DFT results

Experiment gives CoNi (Fm-3m) an ordered moment of 1.8 μB (for Co, neutron diffraction). Calculations on CoNi in R-3m with WC yield a D(E) averaged from about 0.2 eV below to about 0.2 eV above EF of 1.068 states/eV per atom, an average Fermi velocity of 3.466 10⁵ m/s, a spin polarization near the Fermi level of -70.38 % and a largest local spin magnetic moment μ_spin of 1.631 μB.
Calculations on a CuGa2SiN4(11-20) slab in P-6m2 (6.4 Å thick) with PBEsol yield a ⟨dNN⟩ of 1.835 Å, a vertical distance between the film's topmost and bottommost nuclei of 5.290 Å and a separation of the closest pair of atoms of 1.684 Å.
With PBE, we obtain for a layered LiTiO2(11-20) slab in R-3m (8.6 Å thick) (remark: doubtful: it includes the strain energy of another functional's geometry) a specific surface energy of 1.5 J/m^2.
With RPBE, we obtain for an AuCuAl2(100) slab in P21/m (12.4 Å thick) (remark: doubtful: it includes the strain energy of another functional's geometry) a specific surface energy of 1.1 J/m^2.
With PBE, we obtain for neutral antisite titanium on the sodium sublattice in O3-NaTiO2 (vs. pure elements, 28 atoms/cell) a formation enthalpy of 1.0 eV.
Calculations on the (0001) surface of Zr2Ta3 in R-3m (14.6 Å film) with PBEsol yield a D(E) averaged from about 0.2 eV below to about 0.2 eV above EF of 1.520 states/eV per atom.
With PBEsol+D3(BJ), we obtain for an arsenic substitutional on tellurium (6-fold site) in a sheet of antimony(III) telluride (-2% in-plane biaxial strain, 16.7% As doping) a theoretical largest gap near EF of 0.318 eV and a theoretical E_LUMO − E_HOMO of 0.000 eV.
Calculations on ZrSnSe4 in P2/m with SevenNet-0 (machine-learned potential) (remark: doubtful: it includes the strain energy of another functional's geometry) yield an E_form of -0.8 eV atom⁻¹.
Calculations on an atomically thin sheet of SnZnSe2 in R3m (1-layer) with LDA (remark: doubtful: it includes the strain energy of another functional's geometry) yield an E_form of -0.3 eV atom⁻¹.
With PET-OMat-S (machine-learned potential), we obtain for Y2CoAgBi2 in R3m a shear modulus (VRH average) of 34.20 GPa, an isotropic Young's modulus in the Voigt–Reuss–Hill (VRH) scheme of 88.34 GPa, a second-order elastic constant C11 of 111.6 GPa, a second-order elastic constant C12 of 53.02 GPa, a second-order elastic constant C13 of 47.27 GPa and a second-order elastic constant C33 of 117.6 GPa.
Calculations on a bismuth oxyselenide(101) slab in I4/mmm (3.7 Å thick) with PBE yield a conduction band minimum below the vacuum level of 3.5 eV.
Calculations on a Ga2GeSiO7(010) slab in Cm (4.1 Å thick) with r2SCAN+D3(BJ) yield an E_vac − E_VBM of 6.4 eV.
With PBEsol, we obtain for a CuZn(11-20) slab in R-3m (3.9 Å thick) a specific surface energy of 2.0 J/m^2.
Calculations on a selenium substitutional on chlorine in Cd2PCl in R3m (biaxially strained by +2.4% in the ordered crystal's own (0001) plane, 1 out of 7) with PBE+D3 yield a theoretical largest gap near EF of 0.505 eV and a theoretical E_LUMO − E_HOMO of 0.000 eV.
Calculations on HfCr3N4 in Pm-3m with PBEsol (remark: not the ground state) yield a cell parameter a of 4.251 Å.
With vdW-DF, we obtain for a ScInO3(11-20) slab in R3c (5.4 Å thick) an E_vac − E_VBM of 6.5 eV.
Calculations on an atomically thin sheet of HfZrS4 in P21/m (2-layer stack) with HSE06@PBE yield a theoretical minimum direct band gap of 2.025 eV.
With PBE+D3(BJ), we obtain for the (11-20) surface of LaAgO2 in P63/mmc (5.8 Å film) (remark: doubtful: it includes the strain energy of another functional's geometry) a specific surface energy of 1.0 J/m^2.
Measurements on Co (β (HCP), P63/mmc) find a mean surface energy of 2.1 J/m². With MACE-MPA-0 (machine-learned potential), we obtain for a hcp cobalt(0001) slab (10.1 Å thick) a specific surface energy of 2.3 J/m^2.
With PBE, we obtain for an IrPtGeSi(010) slab in P21/m (5.5 Å thick) a ⟨dNN⟩ of 2.400 Å, a vertical distance between the film's topmost and bottommost nuclei of 3.728 Å and a separation of the closest pair of atoms of 2.357 Å.
With WC, we obtain for an indium substitutional on gallium in D019 Ti3Ga in P63/mmc (1-in-6 replacement) (remark: doubtful: it includes the strain energy of another functional's geometry) a substitutional energy of 0.8 eV.
With HSE06, we obtain for In2AlAs2Sb in P3m1 a theoretical minimum direct band gap of 0.688 eV.
Measurements on undoped MgTe (β, wurtzite, P63mc) find a band gap of 3.49 eV (direct). With PBE, we obtain for a neutral oxygen interstitial defect in wurtzite magnesium telluride in P63mc (36-atom simulation cell) a theoretical largest gap near EF of 1.828 eV and a theoretical E_LUMO − E_HOMO of 1.828 eV.
With PET-OMat-S (machine-learned potential), we obtain for neutral antisite aluminum on the gallium sublattice (site 1 of 5) in Ga5AlN6 in Cm (vs. pure elements, 24 atoms/cell) a formation enthalpy of -1.9 eV.